Within RPBE//r2SCAN+rVV10, initially clean InP(110) after adsorption of 2.0 O atoms per nm² (in-plane supercell area: 1.47 nm2) (remark: a rebuilt layer, which a real surface needn't reach; r2SCAN+rVV10 missed its lab check on level shifts) is found to have a change in vacuum level on surface modification, aligned to the potential in the slab interior of 0.01 eV.
A complex of a lanthanum atom occupying a hafnium lattice site and a boron atom occupying a silicon lattice site (La_Hf–B_Si) in tetragonal hafnium silicate in I4₁/amd, #141 (net charge 0 e) was studied in r²SCAN (remark: such values missed their lab check, which had only other elements), where its defect-induced change in the 4f binding energy of one hafnium atom 3.9 Å from the center of the defect (initial-state model, relative to the perfect crystal) equals -0.24 eV and its defect-induced change in the 4f binding energy of one hafnium atom 5.1 Å from the center of the defect (initial-state model, relative to the perfect crystal) equals 0.44 eV.
A Zn atom (bonded to 4 O; 2.52 Å from the defect) at interstitial H (charge -1; as a hydroxyl; nearest metals Ga at 2.5 Å, Zn at 2.5 Å, Ga at 2.6 Å, Ga at 2.7 Å and Ga at 2.9 Å) in amorphous Ga-Zn mixed oxide with a molar Ga-to-Zn ratio of 5:1 was studied in LAK on r2SCAN geometries (remark: such values missed their lab check; a learned potential made the glass; metals trap two of the electrons), where its ⁶⁷Zn NQCC (C_Q) equals 19.4 MHz.
Within HSE06, a silver atom occupying a silicon lattice site (Ag_Si) in β-silicon nitride (charge -2, spin 1/2, about Cs symmetry, nucleus: N with 2 Si at 1.66 to 1.67 Å and 1 Ag at 2.04 Å, 2.04 Å from the atom with the most spin) is found to have a ¹⁴N isotropic hyperfine coupling constant of 45.5 MHz, an axial part b of the ¹⁴N hyperfine interaction (A∥ = a_iso + 2b) of 15.2 MHz, a C_Q(¹⁴N) of -3.02 MHz, a quadrupolar asymmetry parameter η_Q of 0.71, a site spin magnetisation (Voronoi-cell integration) of 0.298 electrons and a s-projected spin magnetization within the atom's PAW sphere of 0.019 electrons.